First-principles data

formula	space group	system	method	result
ErAuCu4	F-43m	-1.2% biaxial strain in the (001) plane	HSE06	electronic DOS in a window of about ±0.2 eV centered on the Fermi energy 0.401 states/eV per atom; spin polarisation in the vicinity of the Fermi level -17.30 %; maximum spin magnetic moment on a single atom 3.066 μ_B
ZnPb3Se3Te	R3m, no. 160	-	HSE06	mass density 7.547 g/cm³; average distance from each atom to its closest neighbor 2.858 Å; lattice constant a 4.240 Å; cell parameter along the c axis 44.58 Å; ⟨dNN⟩ (Zn site, 6-fold coordination) 2.886 Å